compound & space group & method & λ_dip (reflectance) [nm] & reflectivity at the dip wavelength [%] \\
\hline
WPt2Cu & P4/mmm, tetragonal & r²SCAN & 560 & 55 \\
La2IrAg & P21/m, monoclinic & r²SCAN & 720 & 46 \\
CuAuF4 & I4/mcm, tetragonal & r²SCAN & 500 & 2 \\
La8Ir3PdAu4 & R-3m, rhombohedral & r²SCAN & 480 & 33 \\
Sc6MgIn & P4/mmm & r²SCAN & 480 & 39 \\
YSbOSe2 & P4/nmm, tetragonal & r²SCAN+rVV10 & 510 & 37 \\
Zr4Ir3 & R-3m & r²SCAN & 430 & 38 \\
BaAuIn2Al & I4mm, tetragonal & r²SCAN & 500 & 51 \\
Y2B3C & Pmm2, orthorhombic & r²SCAN & 720 & 34 \\
AlTa4S8 & P63/mmc, hexagonal & r²SCAN & 700 & 26 \\
SrY5Te6 & C2/m, monoclinic & r²SCAN+rVV10 & 500 & 9 \\
Hf2NiPdCu2Al2 & P-4m2, tetragonal & r²SCAN & 500 & 36 \\
IrZnGa2 & Cmcm, orthorhombic & r²SCAN & 450 & 42 \\
BaAg2GaSe4 & I222, orthorhombic & r²SCAN+rVV10 & 700 & 17 \\
V2CSe2 & P-3m1 & r²SCAN+rVV10 & 400 & 43 \\
Pd3Au2Sn2 & R-3m, rhombohedral & r²SCAN & 610 & 53 \\
NbPd2Au & Pmmn & r²SCAN & 400 & 52 \\
CaBi2O5 & Cmcm, orthorhombic & r²SCAN & 600 & 8 \\
Zr3Zn4Sn2 & C2/m & r²SCAN & 430 & 46 \\
V2Ru5Rh & I4/mmm, tetragonal & r²SCAN & 650 & 68 \\
Ca2LaAl & P4mm & r²SCAN & 400 & 44 \\
YbGa2Al2 & I4/mmm, tetragonal & r²SCAN & 700 & 52 \\
VNiGa2 & P4/mmm, tetragonal & r²SCAN & 420 & 46 \\
La4As3O4 & Amm2, orthorhombic & r²SCAN & 520 & 22 \\
SrRu2P2 & I4/mmm & r²SCAN & 520 & 37 \\
Ti3Ni12Si & P4/mmm, tetragonal & r²SCAN & 560 & 61 \\
Ba2PdPt3Al4 & P-4m2, tetragonal & r²SCAN & 400 & 29 \\
YGaSn & I41md, tetragonal & r²SCAN & 480 & 45 \\
Sc4Zr3TaN8 & R-3m, rhombohedral & r²SCAN & 470 & 5 \\
Pt2Te3 & R-3m & r²SCAN+rVV10 & 690 & 63 \\
Mg6Ni2Ag & Immm, orthorhombic & r²SCAN & 560 & 68 \\
YMgPtZn & F-43m, cubic & r²SCAN & 470 & 27 \\